DFT results

Task: estimate the transition-state theory on r2SCAN+rVV10 result for the reaction InCp → C5H4In* + H* (by C-H scission; InCp = (cyclopentadienyl)indium) on clean molybdenum (110) surface (10 Pa gas pressure, 1.12 nm² cell) (remark: this method missed its lab check on sticking probabilities; a higher saddle may lie on the way; the adsorbed molecule has a nearly broken bond; with estimated vibrations).
Answer: log10 of the net turnover frequency in s⁻¹ at 150 °C, neglecting competing reactions 4.3, log10 of the net turnover frequency in s⁻¹ at 250 °C, neglecting competing reactions 4.2, log10 of the net turnover frequency in s⁻¹ at 350 °C, neglecting competing reactions 4.2 and log10 of the net turnover frequency in s⁻¹ at 450 °C, neglecting competing reactions 4.2